AlF₃KO₃Ta (Ima2, orthorhombic) by r²SCAN -> volume 14.3 Å³/atom
Ba₂GeTe₄ (P2₁/m, monoclinic) by HSE06 -> calculated band gap 1.10 eV
CaMgTe₂ (P-3m1, trigonal) by r2SCAN+rVV10 -> formation energy -1.44 eV/atom
Al₂CaNaPd₈ (P4/nmm, tetragonal) by r²SCAN -> bulk modulus 118 GPa